Computed values

crystal & symmetry & system & method & median free path ℓ of the phonons that carry heat [nm] & v_median of heat-carrying phonons [km/s] & median τ of heat-carrying phonons [ps] \\
\hline
HgZnSe2 & P-4m2 & evaluated at temperature T = 300 K & r2SCAN+rVV10 & 8.8 & 1.7 & 4.3 \\